First-principles data

HfO$_2$ [Pca2$_1$], neutral Vac$_\text{O}$ (4-fold site), 24-atom cell
functional: HSEsol
calculated maximum gap around the Fermi energy: 2.965 eV
calculated HOMO-LUMO gap: 2.269 eV
lab value: undoped HfO2 (monoclinic, P21/c): band gap 5.7 eV

Ta$_5$NbN$_6$ [P-62m]
functional: MACE-MPA-0 (machine-learned potential)
G$_H$: 90.08 GPa
Hill-averaged Young's modulus: 249.1 GPa
c$_{11}$: 471.2 GPa
c$_{12}$: 327.5 GPa
c$_{13}$: 262.5 GPa
c$_{33}$: 530.6 GPa